First-principles data

MoCl4* → MoCl3* + Cl* on Mo(110) precovered with 8.0 Cl/nm², cell cross-section 1.12 nm^2 / rev-vdW-DF2 (remark: the barrier may be far too high, as the path may not begin at the reactant's lowest pose) / molybdenum-chlorine distance in the activated complex (bond being broken) 2.75 Å / imaginary frequency of the transition state (magnitude, rigid slab) 76 cm⁻¹ / transition-state net Bader charge of the adsorbate -1.05 e / zero-point energy contribution to the forward activation barrier -0.02 eV
surface step MoCl4* + SiI3* → MoCl3* + SiClI3* on the silicon-terminated (110) face of Mo3Si / rev-vdW-DF2 / molybdenum-chlorine distance in the activated complex (bond being broken) 3.03 Å / TS Cl···Si distance (bond formation) 2.52 Å / imaginary frequency of the transition state (magnitude, rigid slab) 63 cm⁻¹ / transition-state net Bader charge of the adsorbate -1.32 e / zero-point energy contribution to the forward activation barrier -0.01 eV
the reaction Mo(OH)Cl2* → Mo(OH)Cl* + Cl* on Mo/N-terminated β-Mo2N(001) / rev-vdW-DF2 / molybdenum-chlorine distance in the activated complex (bond being broken) 3.32 Å / imaginary frequency of the transition state (magnitude, rigid slab) 55 cm⁻¹ / transition-state net Bader charge of the adsorbate -1.06 e / zero-point energy contribution to the forward activation barrier -0.01 eV
MoCl_ad → Mo_ad + Cl_ad on MoSi2(10-11) (hexagonal, Si termination) / rev-vdW-DF2 / molybdenum-chlorine distance in the activated complex (bond being broken) 2.89 Å / imaginary frequency of the transition state (magnitude, rigid slab) 33 cm⁻¹ / transition-state net Bader charge of the adsorbate -0.63 e / zero-point energy contribution to the forward activation barrier -0.01 eV